Computed values

## reaction Rh(acac)(cod)* → Rh(cyclo[CCH2CH2CHCHCH2CH2CH])(acac)* + H* on Rh(211) precovered with 5.6 Al per nm², 1.78 nm² cell, acac: acetylacetonate, cod: 1,5-cyclooctadiene
harmonic transition-state theory on rev-vdW-DF2 results
remark: this method missed its lab check on clean surfaces' barriers; it may split as it lands; may be too fast, as any rise to the separated fragments isn't counted
log10 of the forward rate constant in s⁻¹ (200 °C): 8.9
log10 of the forward rate constant in s⁻¹ (300 °C): 9.9
log10 of the forward rate constant in s⁻¹ (400 °C): 10.6

## elementary step CH$_3$CH$_2$I* → CH$_3$CHI* + H* on O-covered Ru(0001) with 9.8 preadsorbed O atoms per nm², periodic surface cell of 1.02 square nanometres
harmonic transition-state theory on RPBE//rev-vdW-DF2 results
remark: the layer rearranges into a higher form than its reference, and a lower one may exist
log10 of the forward rate constant in s⁻¹ (200 °C): -5.6
log10 of the forward rate constant in s⁻¹ (300 °C): -2.5
log10 of the forward rate constant in s⁻¹ (400 °C): -0.3
log10 of the backward rate constant in s⁻¹ (300 °C, per site at unit coverages): 6.9

## the reaction N2H4* → NH2NH* + H* on Mo(321) precovered with 1.8 acac per nm², 1.67 nm² cell, acac: acetylacetonate
harmonic transition-state theory on RPBE//rev-vdW-DF2 results
remark: the layer has a lower arrangement that the search missed
log10 of the forward rate constant in s⁻¹ (200 °C): 7.4
log10 of the forward rate constant in s⁻¹ (300 °C): 8.3
log10 of the forward rate constant in s⁻¹ (400 °C): 9.0
log10 of the backward rate constant in s⁻¹ (300 °C, per site at unit coverages): 2.2

## the reaction Ni(CO)4* → Ni(CO)3* + CO* on Ni-terminated δ-Ni2Si(100) (axes b < a < c) precovered with 5.7 CH3 per nm², 1.05 nm² cell
harmonic transition-state theory on rev-vdW-DF2 results
remark: this method missed its lab check on clean surfaces' barriers; the layer rearranges into a higher form than its reference, and a lower one may exist; it may split as it lands; the saddle is mainly another motion than the bond's breaking; may be too fast, as any rise to the separated fragments isn't counted
log10 of the forward rate constant in s⁻¹ (200 °C): 8.3
log10 of the forward rate constant in s⁻¹ (300 °C): 9.0
log10 of the forward rate constant in s⁻¹ (400 °C): 9.4

## reaction Cu(hfac)* → Cu(CF3C(O)CC(CF3)O)* + H* on Al/Cu-terminated θ-CuAl2(101), hfac: hexafluoroacetylacetonate
harmonic transition-state theory on rev-vdW-DF2 results
remark: this method missed its lab check on barriers; the barrier may be too low, as DFT didn't follow the whole path
log10 of the forward rate constant in s⁻¹ (200 °C): -4.4
log10 of the forward rate constant in s⁻¹ (300 °C): -1.3
log10 of the forward rate constant in s⁻¹ (400 °C): 1.0
log10 of the backward rate constant in s⁻¹ (300 °C, per site at unit coverages): 2.1

## the reaction SiH2Cl2* → SiH2Cl* + Cl* on Si-terminated IrSi(011) (axes b < a < c) precovered with 5.1 F per nm², 1.57 nm² cell
harmonic transition-state theory on RPBE//rev-vdW-DF2 results
remark: it may split as it lands; only an estimate, as no saddle converged; the reactant is unbound in this method, so this means little
log10 of the forward rate constant in s⁻¹ (200 °C): 1.2
log10 of the forward rate constant in s⁻¹ (300 °C): 3.1
log10 of the forward rate constant in s⁻¹ (400 °C): 4.5

## reaction Ir(hfac)(CO)2* → Ir(CO)2* + hfac* on Ir(211) precovered with 2.2 Si per nm², 1.82 nm² cell, hfac: hexafluoroacetylacetonate
harmonic transition-state theory on r2SCAN+rVV10//rev-vdW-DF2 results
remark: the same calculation in rev-vdW-DF2 missed its lab check on clean surfaces' barriers; the barrier may be too high, as the path starts above the reactants' lowest state; the saddle has no imaginary mode on a rigid slab; may be too fast, as any rise to the separated fragments isn't counted
log10 of the forward rate constant in s⁻¹ (200 °C): 4.7
log10 of the forward rate constant in s⁻¹ (300 °C): 5.9
log10 of the forward rate constant in s⁻¹ (400 °C): 6.8
log10 of the reaction probability per collision from the gas (300 °C): 0.0

## reaction Ta(N(CH3)2)5(NH2)* → Ta(HN(CH3)2)(N(CH3)2)4(NH)* on N-terminated ε-TaN(10-11)
harmonic transition-state theory on optB88-vdW//rev-vdW-DF2 results
remark: the same calculation in rev-vdW-DF2 missed its lab check on barriers; only an estimate, as no saddle converged; further bonds break past the saddle
log10 of the forward rate constant in s⁻¹ (200 °C): -2.1
log10 of the forward rate constant in s⁻¹ (300 °C): 0.4
log10 of the forward rate constant in s⁻¹ (400 °C): 2.1
log10 of the backward rate constant in s⁻¹ (300 °C): -2.0

## surface Al–CH$_3$CH(CH$_2$)CH$_3$ bond scission, Al(CH$_3$CH(CH$_2$)CH$_3$)2(CH$_2$CHCH$_2$)* → Al(CH$_3$CH(CH$_2$)CH$_3$)(CH$_2$CHCH$_2$)* + CH$_3$CH(CH$_2$)CH$_3$*, on the Al-terminated (100) surface of NiAl
harmonic transition-state theory on RPBE//rev-vdW-DF2 results
log10 of the forward rate constant in s⁻¹ (200 °C): 8.2
log10 of the forward rate constant in s⁻¹ (300 °C): 8.9
log10 of the forward rate constant in s⁻¹ (400 °C): 9.4
log10 of the backward rate constant in s⁻¹ (300 °C, per site at unit coverages): 0.3
log10 of the reaction probability per collision from the gas (300 °C): -0.6

## reaction Al(N(CH3)2)2(Cp)* → Al(N(CH3)2)2* + (Cp)* on Al-terminated D023-ZrAl3(110)
harmonic transition-state theory on optB88-vdW//rev-vdW-DF2 results
remark: the same calculation in rev-vdW-DF2 missed its lab check on barriers
log10 of the forward rate constant in s⁻¹ (200 °C): 7.3
log10 of the forward rate constant in s⁻¹ (300 °C): 8.3
log10 of the forward rate constant in s⁻¹ (400 °C): 9.0
log10 of the backward rate constant in s⁻¹ (300 °C, per site at unit coverages): 5.3
log10 of the reaction probability per collision from the gas (300 °C): 0.0

## reaction Co(iPr-amd)2* → Co(iPr-amd)* + iPr-amd* on Si-terminated CoSi2(111) precovered with 0.7 iPr-amd per nm², 1.49 nm² cell, iPr-amd: N,N'-diisopropylacetamidinate
harmonic transition-state theory on rev-vdW-DF2 results
remark: this method missed its lab check on clean surfaces' barriers; a lower path may have been missed; only an estimate, as no saddle converged; may be too fast, as any rise to the separated fragments isn't counted
log10 of the forward rate constant in s⁻¹ (200 °C): -4.6
log10 of the forward rate constant in s⁻¹ (300 °C): -1.3
log10 of the forward rate constant in s⁻¹ (400 °C): 1.0
log10 of the reaction probability per collision from the gas (300 °C, if the layer doesn't block it): -12.8

## reaction HN(CH3)2* → N(CH3)2* + H* on Al-terminated γ-TiAl(110) precovered with 17.5 Al per nm², periodic surface cell of 1.37 square nanometres
harmonic transition-state theory on r2SCAN+rVV10//rev-vdW-DF2 results
remark: the same calculation in rev-vdW-DF2 missed its lab check on clean surfaces' barriers; the slab's lower magnetic state isn't used
log10 of the forward rate constant in s⁻¹ (200 °C): 5.5
log10 of the forward rate constant in s⁻¹ (300 °C): 6.9
log10 of the forward rate constant in s⁻¹ (400 °C): 7.9
log10 of the backward rate constant in s⁻¹ (300 °C, per site at unit coverages): 2.4
log10 of the reaction probability per collision from the gas (300 °C): -0.2

## CH$_2$NH$_2$* → CHNH$_2$* + H* on η2-CuAl(001) (Al/Cu-terminated, axis convention b < c < a)
harmonic transition-state theory on optB88-vdW//rev-vdW-DF2 results
remark: the same calculation in rev-vdW-DF2 missed its lab check on barriers; a much lower path may exist
log10 of the forward rate constant in s⁻¹ (200 °C): -2.6
log10 of the forward rate constant in s⁻¹ (300 °C): 0.3
log10 of the forward rate constant in s⁻¹ (400 °C): 2.4
log10 of the backward rate constant in s⁻¹ (300 °C, per site at unit coverages): 5.7

## surface reaction SiFN(CH$_3$)$_2$_ads → SiN(CH$_3$)$_2$_ads + F_ads on NiSi(010) terminated by both Ni and Si atoms (axis convention b < a < c)
harmonic transition-state theory on r2SCAN+rVV10//rev-vdW-DF2 results
remark: the same calculation in rev-vdW-DF2 missed its lab check on barriers
log10 of the forward rate constant in s⁻¹ (200 °C): 2.6
log10 of the forward rate constant in s⁻¹ (300 °C): 4.7
log10 of the forward rate constant in s⁻¹ (400 °C): 6.1
log10 of the backward rate constant in s⁻¹ (300 °C, per site at unit coverages): 5.0

## reaction SiO* → O* + Si* on Si-terminated Mo3Si(110) precovered with 11.8 O per nm², periodic surface cell of 1.35 square nanometres
harmonic transition-state theory on RPBE//rev-vdW-DF2 results
remark: the surface itself rearranges; the layer rearranges into a higher form than its reference, and a lower one may exist; the layer has a lower arrangement that the search missed; the barrier may be too high, as the path starts above the reactants' lowest state; the saddle has no imaginary mode on a rigid slab
log10 of the forward rate constant in s⁻¹ (200 °C): -0.7
log10 of the forward rate constant in s⁻¹ (300 °C): 1.6
log10 of the forward rate constant in s⁻¹ (400 °C): 3.3

## surface reaction CH$_3$OH_ads → CH$_3$O_ads + H_ads on Ti$_5$Si$_3$(0001), Si/Ti termination
harmonic transition-state theory on optB88-vdW//rev-vdW-DF2 results
remark: the same calculation in rev-vdW-DF2 missed its lab check on barriers; the program warned about an electronic state; the saddle is mainly another motion than the bond's breaking
log10 of the forward rate constant in s⁻¹ (200 °C): 11.4
log10 of the forward rate constant in s⁻¹ (300 °C): 11.6
log10 of the forward rate constant in s⁻¹ (400 °C): 11.7
log10 of the backward rate constant in s⁻¹ (300 °C, per site at unit coverages): -14.2
log10 of the reaction probability per collision from the gas (300 °C): 0.0

## surface reaction HCO_ads → CH_ads + O_ads on HfN(100), Hf/N termination
harmonic transition-state theory on r2SCAN+rVV10//rev-vdW-DF2 results
remark: the same calculation in rev-vdW-DF2 missed its lab check on barriers
log10 of the forward rate constant in s⁻¹ (200 °C): -1.2
log10 of the forward rate constant in s⁻¹ (300 °C): 1.2
log10 of the forward rate constant in s⁻¹ (400 °C): 2.9
log10 of the backward rate constant in s⁻¹ (300 °C, per site at unit coverages): -1.2

## Ru(C$_2$H$_4$)Cl(CO)$_3$(ads) → RuCl(CO)$_3$(ads) + C$_2$H$_4$(ads) on mixed-terminated (Al/Ru) RuAl(110)
harmonic transition-state theory on optB88-vdW//rev-vdW-DF2 results
remark: the same calculation in rev-vdW-DF2 missed its lab check on barriers; a ligand is bound by another atom than usual; no saddle was found on the path
log10 of the forward rate constant in s⁻¹ (200 °C): 5.6
log10 of the forward rate constant in s⁻¹ (300 °C): 7.7
log10 of the forward rate constant in s⁻¹ (400 °C): 9.1

## surface reaction cyclo[CH(SiI)CHCHCHCH](ads) → Cp(ads) + SiI(ads) on Si-terminated C49-TiSi$_2$(021) (a < c < b setting)
harmonic transition-state theory on r2SCAN+rVV10//rev-vdW-DF2 results
remark: the same calculation in rev-vdW-DF2 missed its lab check on barriers
log10 of the forward rate constant in s⁻¹ (200 °C): 6.0
log10 of the forward rate constant in s⁻¹ (300 °C): 7.4
log10 of the forward rate constant in s⁻¹ (400 °C): 8.4
log10 of the backward rate constant in s⁻¹ (300 °C, per site at unit coverages): 6.7

## CH$_2$CHCH(ads) → CHCHCH(ads) + H(ads) on the Pt(111) surface
harmonic transition-state theory on rev-vdW-DF2 results
remark: this method missed its lab check on barriers
log10 of the forward rate constant in s⁻¹ (200 °C): 5.7
log10 of the forward rate constant in s⁻¹ (300 °C): 7.1
log10 of the forward rate constant in s⁻¹ (400 °C): 8.0
log10 of the backward rate constant in s⁻¹ (300 °C, per site at unit coverages): 7.0

## reaction AlCpCl* → Al(Cp)* + Cl* on Al/Rh-terminated RhAl(110)
harmonic transition-state theory on optB88-vdW//rev-vdW-DF2 results
remark: the same calculation in rev-vdW-DF2 missed its lab check on barriers; an adsorbate's ring lies on the surface, and has nearly left its metal
log10 of the forward rate constant in s⁻¹ (200 °C): 8.9
log10 of the forward rate constant in s⁻¹ (300 °C): 9.8
log10 of the forward rate constant in s⁻¹ (400 °C): 10.5

## reaction H$_2$O* + Br* → HBr* + OH* on Si-terminated Mo$_5$Si$_3$(110)
harmonic transition-state theory on rev-vdW-DF2 results
remark: this method missed its lab check on barriers; the path's real top is probably higher; only an estimate, as no saddle converged
log10 of the forward rate constant in s⁻¹ (200 °C, per site at unit coverages): 3.7
log10 of the forward rate constant in s⁻¹ (300 °C, per site at unit coverages): 5.4
log10 of the forward rate constant in s⁻¹ (400 °C, per site at unit coverages): 6.5
log10 of the backward rate constant in s⁻¹ (300 °C, per site at unit coverages): 12.5

## reaction Ni(CH2CHCH2)(Cp)* → Ni(Cp)* + CH2CHCH2* on Si-terminated NiSi2(111) precovered with 5.2 I per nm², periodic surface cell of 1.15 square nanometres
harmonic transition-state theory on optB88-vdW//rev-vdW-DF2 results
remark: the same calculation in rev-vdW-DF2 missed its lab check on clean surfaces' barriers; may be too fast, as any rise to the separated fragments isn't counted
log10 of the forward rate constant in s⁻¹ (200 °C): 7.0
log10 of the forward rate constant in s⁻¹ (300 °C): 8.1
log10 of the forward rate constant in s⁻¹ (400 °C): 8.9

## dissociation of adsorbed cyclo[CH(SiH$_2$)CHCHCHCH] into adsorbed cyclo[CH(SiH)CHCHCHCH] and adsorbed H on the Si-terminated (210) surface of HfSi (cell axes ordered b < c < a)
harmonic transition-state theory on rev-vdW-DF2 results
remark: this method missed its lab check on barriers
log10 of the forward rate constant in s⁻¹ (200 °C): 10.1
log10 of the forward rate constant in s⁻¹ (300 °C): 10.8
log10 of the forward rate constant in s⁻¹ (400 °C): 11.2
log10 of the backward rate constant in s⁻¹ (300 °C, per site at unit coverages): 9.7